DFT results

With DFT-r2SCAN, we obtain for Ti occupying W sites at the (211) twin boundary of C11b WSi2 (replacing the least crowded tungsten atom, one solute atom for every 0.85 nm²) (remark: not checked against measurements) an E_seg relative to a substitutional site in bulk WSi2 (negative if bound) of -0.49 eV.